Crystal	System	Method	Remark	Trap energy ET − EV for the +2/+1 transition, with respect to the a-In₂O₃ valence band [eV]
complex of an O vacancy and 2 substitutional La (replacing 2 neighboring Hf) close to the amorphous HfO₂/amorphous In₂O₃ interface	5.4 Å deep in a-HfO₂, measured from interface 1	HISS	one site in one model; a metastable level in HSE06; involves a charge at which the stack's own anions bond to each other; the same calculation in HSE06 missed its lab check	2.41